Calculated properties

compound  space group  method  result
Sr2UO2N2  I4/mmm, No. 139  r2SCAN meta-GGA  hole effective mass m_h* in the (001) plane 0.33 m0
CsNbMoO6  P3, No. 143  r²SCAN shifted to the HSE06 gap  photon energy at which the direct absorption coefficient reaches 1 μm⁻¹ 4.66 eV; computed absorption threshold measured from the band-gap energy 0.16 eV; photon energy at which the direct absorption coefficient reaches 10 μm⁻¹ 4.74 eV; α_direct at λ = 589 nm 0.00 per μm; limiting efficiency of a 0.5-micrometre-thick solar cell based on the direct absorption spectrum 0.0 %
RbK2InBr4  P2/m  HSE06 hybrid DFT  computed bandgap energy 3.9 eV
Sr3S2I2  C2/m, No. 12  r²SCAN+rVV10 shifted to the HSE06 gap  refractive index at 589 nm in a direction 29° from the a axis 2.01; n (E ∥ b, λ = 589 nm) 2.02; RI at 589 nm (21° from the c axis) 2.02
CdGaF5·7H2O  P-1, No. 2  r²SCAN+rVV10  volume per atom 9 Å3/atom
BaSr2Y2Cu2PtO10  Cm  r2SCAN meta-GGA  absolute local spin moment on Cu including SOC 0.62 μB
C16H13IN2O  P-1, No. 2  r²SCAN+rVV10  electron effective mass for density of states calculations 12 m0; conduction-band effective DOS at 300 K 1e+21 per cm³; energy difference between the first and second conduction bands 0.00 eV; hole effective mass 10 m0; hole DOS effective mass 8.8 m0; VB effective density of states at 300 K 6.6e+20 per cm³
HfTaCo4  F-43m, No. 216  r2SCAN meta-GGA  d_NN(Co–Co) 2.41 Å; minimum Hf–Co interatomic distance 2.83 Å; minimum Ta–Co interatomic distance 2.83 Å